crystal & space group & system & functional & remark & result \\
\hline
α-cristobalite SiO2(101) with 4.9 single silanols per nm² & - & band of the C-C stretch of CH3 bonded to C (mixed with the symmetric N-C stretch of CH2 bonded to C and N; rock of CH3 bonded to C; the 2nd highest in wavenumber of 3 such; one mode per cell) at the reacting site after the step O-H* + SiMe3(NEt2) → O-SiMe2(NEt2)* + CH4, 1.6 nm² cell & rev-vdW-DF2 & not checked against measurements; the product may have lower forms & infrared intensity (per cell, field normal to the surface) 14 km/mol \\
porous organosilica glass (SiCOH) with Me/Si = 2/3 (simulation cell: Si27C18O45H54) & - & reaction Si-CH3 + HBr → Si-Br + CH4 of one molecule with one Si-CH3 bond, one typical bond, r = 1.84 Å, θ(Si–C–X) = 110°/110°/112°, nearest neighbors of attacked Si: 3 O and 1 C, of leaving C: 3 H and 1 Si & PBE0-D3(BJ) on r²SCAN+rVV10 geometries & not checked against measurements; the glass is a bond-switching model & energy of the molecule beside the bond before it reacts (relative to the free gas and the empty glass) -0.35 eV \\
α-gallium mononitride & - & vacancy-magnesium pair (v_Ga–Mg_Ga), N↑ − N↓ equivalent to 2 μB at q = +2 and 1 μB at q = +1 & DD-r²SCAN & the same atoms are lower as another defect & transition level above valence band (+2/+1) 0.79 eV; transition level below conduction band (+2/+1) 2.90 eV \\
amorphous-phase In2O3 & - & O atom (bonded to 4 In; 3.93 Å from the defect) at interstitial H (charge -1; as a hydroxyl; nearest metals In at 2.5 Å, In at 2.6 Å, In at 2.7 Å, In at 2.8 Å and In at 2.9 Å) & HSE06 on r²SCAN geometries & such values missed their lab check; a learned potential made the glass; it may ionize in a larger cell; metals trap two of the electrons, and in HSE06 such forms are almost never as stable as charge +1; includes a lasting rearrangement of the glass & quadrupole coupling C_Q of ¹⁷O 1.73 MHz \\
clean C54-TiSi2(001) slab & - & C atom (bonded to H, C and 2 Co, and to Ti of the surface) of intact adsorbed dicobalt hexacarbonyl tert-butylacetylene, adsorbate coverage of 0.64 per nm² & PBEsol ΔSCF on r²SCAN+rVV10 geometries & its lab check passed, but had no case like this; the thin slab distorts; the surface is metastable, as it has a lower form; partly dissociated, with a bond stretched by over 18% & core-level C 1s binding energy (from the Fermi level, calibrated to one measured line) 283.74 eV \\
monoclinic HfO2 & P21/c & Lu on Hf's site next to Lu on Hf's site, charge -1, spin 1/2, about C1 symmetry, nucleus: Hf with 7 O at 2.05 to 2.21 Å, 2.1 Å from the atom with the most spin & PBEsol on HSE06 geometries & this charge is never the stable one; the isotropic part lacks core polarization & isotropic ¹⁷⁷Hf hyperfine coupling a -14.9 MHz; axial ¹⁷⁷Hf hyperfine coupling b (A∥ = a + 2b) -0.39 MHz \\
clean (0001) surface of cobalt & - & F atom (bonded to 3 Co of the surface; one of 2 alike) of reacted SF4 (split into F2S (on Co) and 2 × F (on Co)), adsorbate coverage of 1.19 per nm² & RPBE ΔSCF on r²SCAN+rVV10 geometries & not checked against measurements; other products may be lower & core-level F 1s binding-energy shift (relative to F bonded to S in gaseous SF4, a mean over 4 such atoms, after adding the adsorbate-free surface's work function) -5.18 eV \\
beta-trisilicon tetranitride & - & substitutional rhenium impurity at the silicon site, charge +1, spin 1, about Cs symmetry, nucleus: Si with 4 N at 1.71 to 1.74 Å, 3.01 Å from the atom with the most spin, mean of 2 alike & r²SCAN on HSE06 geometries & - & net spin on the atom (in its Voronoi cell) 0.015 electrons \\